With r2SCAN meta-GGA, we obtain for tetragonal NdSm$_4$N$_5$ in I4 (remark: 4f levels left out) a density ρ of 8.29 g/cc. With r2SCAN meta-GGA, we obtain for Heusler NdAg2In an imaginary dielectric function ε$_2$ (interband only) at 0.5 eV of 21, an imaginary dielectric function ε$_2$ (interband only) at 0.75 eV of 29, an imaginary dielectric function ε$_2$ (interband only) at 1 eV of 24, an imaginary dielectric function ε$_2$ (interband only) at 1.25 eV of 19, an imaginary dielectric function ε$_2$ (interband only) at 1.5 eV of 17 and an imaginary dielectric function ε$_2$ (interband only) at 2 eV of 23. With r2SCAN meta-GGA, we obtain for triclinic Ag$_2$Au$_5$Ge$_2$ in P-1 an average net Bader charge per Ag atom of 0.22 e, an average net Bader charge per Au atom of -0.27 e and an average net Bader charge per Ge atom of 0.46 e. Calculations on tetragonal Y$_2$NiGa$_{10}$ in I4/mmm with r2SCAN meta-GGA yield a real permittivity ε′ at 633 nm of 2.7 and an ε″(633 nm) of 37. With HSE06 hybrid DFT, we obtain for orthorhombic Na$_2$TlCrF$_8$ in Cmmm a largest sphere-integrated Cr moment magnitude of 2.40 μ_B. Calculations on Ba3BiRu2O9 in P-3m1 with r2SCAN meta-GGA yield a net magnetization of 0.0 μB per atom. With r2SCAN meta-GGA, we obtain for orthorhombic YGa$_4$ in Imma an average Bader volume of Y of 16.0 Å^3 and an average Bader volume of Ga of 19.4 Å^3. With r²SCAN+rVV10, we obtain for tetragonal CaCuBi$_2$ in P4/nmm a 3d-projected electron count per Cu site in the occupied bands of 9.8, a normalized first moment of the occupied Cu 3d projected density of states about E$_F$ of -3.05 eV, a 6s-projected electron count per Bi site in the occupied bands of 1.8, a normalized first moment of the occupied Bi 6s projected density of states about E$_F$ of -10.96 eV, a 6p-projected electron count per Bi site in the occupied bands of 3.9 and a normalized first moment of the occupied Bi 6p projected density of states about E$_F$ of -2.57 eV. With r2SCAN meta-GGA, we obtain for tetragonal Ca$_2$Ni$_4$Ga$_3$Sn in P-4m2 a 3d-projected electron count per Ni site in the occupied bands of 9.0, a normalized first moment of the occupied Ni 3d projected density of states about E$_F$ of -1.81 eV, a 4s-projected electron count per Ga site in the occupied bands of 1.4, a normalized first moment of the occupied Ga 4s projected density of states about E$_F$ of -6.60 eV, a 4p-projected electron count per Ga site in the occupied bands of 2.6 and a normalized first moment of the occupied Ga 4p projected density of states about E$_F$ of -2.77 eV. Calculations on Sc4Cu2AuZn in R-3m with r2SCAN meta-GGA yield a 3d-projected electron count per Sc site in the occupied bands of 2.0, a normalized first moment of the occupied Sc 3d projected density of states about E$_F$ of -1.92 eV, a 3d-projected electron count per Cu site in the occupied bands of 9.7, a normalized first moment of the occupied Cu 3d projected density of states about E$_F$ of -3.21 eV, a 5d-projected electron count per Au site in the occupied bands of 9.5 and a normalized first moment of the occupied Au 5d projected density of states about E$_F$ of -5.51 eV. With r²SCAN shifted to the HSE06 gap + SOC, we obtain for rhombohedral CsTl(BH$_4$)$_2$ in R-3m a refractive index for 589 nm light polarised normal to the c axis of 1.74 and a n$_c$(589 nm) of 1.72. Calculations on Mg2Co12P7 in P-6 with r2SCAN meta-GGA yield a T$_{Curie}$ of 125 K, a mean-field estimate of the ordering temperature of 181 K, a Weiss temperature of 181 K and an energy span of the magnon dispersion of 111 meV.